Simulation summary

compound & symmetry & case & theory & remark & result \\
\hline
Tb6Er2YSc3 & C2/m & neutral Er vacancy, Er-rich & r²SCAN & Another defect let the crystal relax to a form that is 16 meV per atom lower, so the crystal is unstable at 0 K, and these numbers are for the undistorted form & unrelaxed formation energy 1.70 eV; change of net moment without 4f moments -0.8 μB \\
Gd2SnRuO7 & Fd-3m & random alloy & HSE06 & - & calculated band gap 2.11 eV \\